Computed values

crystal  case  method  remark  initial-state O 1s binding-energy shift (relative to its element's mean in the defect-free film) [eV]  initial-state O 1s binding-energy shift (relative to the same atom without the defect) [eV]
low-density non-crystalline InGaZnO₄ (mass density 5.53 g/cm³)  O atom (bonded to 1 In, 1 Ga and 1 Zn; 2.44 Å from the defect) at an O vacancy holding one H (charge -1; as H on metal; the missing O was bonded to 1 Ga and 2 Zn; nearest metals Ga at 1.6 Å, Zn at 2.4 Å, Zn at 2.8 Å, Zn at 3.3 Å and Ga at 3.3 Å)  r2SCAN meta-GGA  not checked against measurements; a learned potential made the glass; metals trap two of the electrons, and in HSE06 such forms are almost never as stable as charge +1; without the cell's charged background, about 0.2 eV higher per unit of positive charge; with the core hole its sign may differ  -0.14  -0.10